When Cu2SiTe3 (Cc, monoclinic) is calculated with DFT-r2SCAN, the electronic permittivity is 14.43.

We ran DFT-r2SCAN on O4VZr (C2/c, monoclinic) (temperature: 300) and found that its share of the heat-carrying phonons' scattering that is by four-phonon collisions at 300 K by the Boltzmann equation in r2SCAN is 3.9 % and its free path beyond which half of the heat is carried at 300 K by the Boltzmann equation in r2SCAN is 29.3 nm.

When Ba4Fe2I5S4 (I4/m, tetragonal) is calculated with DFT-r2SCAN, the bulk modulus is 28 GPa.

When SeTeZr (P2_1/m, monoclinic) is calculated with DFT-HSE06, the formation energy is -1.31 eV per atom.